Computed values

Q: What does PBEsol give for RuAgF6 (P-31c, trigonal)?
A: The volume per atom is 15.0 A^3/atom.

Q: What does PBEsol give for HfTi2PdNi3P4 (Pm) (at 2 GPa)?
A: The volume per atom is 13.7 A^3/atom.